DFT-HSE06 run on MgCaS2 [Cmcm], (001) facet, 13.7 Å film finished: conduction band minimum below the vacuum level = 1.63 eV
DFT-HSE06 run on Ba4Te2PS7 [P1], far pair (remark: doubtful: the reference from which the result counts may be unsound) finished: E(pair) − E(isolated defects) = -2.533 eV
DFT-HSE06 run on Al9Hf2Sc [P4/mmm], neutral point defect Hf_{Al} (site 3 of 4), 24-atom cell, from the pure elements (remark: doubtful: it includes the strain energy of another functional's geometry) finished: energy of formation = 0.73 eV
DFT-PBEsol run on α-OsP4 [P21/c], (010) surface, 18.7 Å film finished: theoretical Eg^dir = 0.514 eV [experiment: bulk OsP4 (h, triclinic, P-1): band gap = 0.6 eV (powder, 450 to 500 K, thermal gap, twice the resistivity activation energy, resistivity vs temperature)]